Simulation summary

With a learned potential, in random cells that it relaxed and DFT didn't, we obtain for Cd1 In1 Ni3 S2 (R-3m, No. 166) (pair: Cd In) a chemical ordering energy predicted by a machine learning interatomic potential of 0.0 meV atom⁻¹.
Calculations on Au1 Ba1 Li1 Sb2 (P4/nmm, No. 129) (pair: Au Li) with a learned potential, in random cells that it relaxed and DFT didn't yield a chemical ordering energy predicted by a machine learning interatomic potential of -33 meV atom⁻¹.
Calculations on Ca1 Ir1 Rh1 (Imma, No. 74) (pair: Ir Rh) with a learned potential, in random cells that it relaxed and DFT didn't yield a chemical ordering energy predicted by a machine learning interatomic potential of 4 meV atom⁻¹.